| crystal | space group | case | method | result |
|---|---|---|---|---|
| FePtNiCu | I-4m2, No. 119 | - | DFT-r2SCAN | heat of formation -0.2 eV atom⁻¹ |
| Ir2SiGeP2 | Pm | 1 + 1 superlattice | DFT-HSE06 | calculated bandgap 0.5 eV |